r²SCAN run on Tm4Os7Ge6 [Im-3m, cubic], 189Os Mössbauer parameters finished: average Mössbauer isomer shift with respect to the iridium-189 source = 0.06 mm/s
r²SCAN run on Lu4Os7Ge6 [Im-3m, cubic], 189Os Mössbauer parameters finished: average Mössbauer isomer shift with respect to the iridium-189 source = 0.07 mm/s